hybrid DFT (HSE06) predicts that a zinc dopant on an aluminum site (site 6 of 6) in Al6 Co1 Cu3 (P3m1, no. 156) (on 1 of 18 sublattice sites) (remark: doubtful: it includes the strain energy of another functional's geometry) has a substitution energy of 0.09 eV.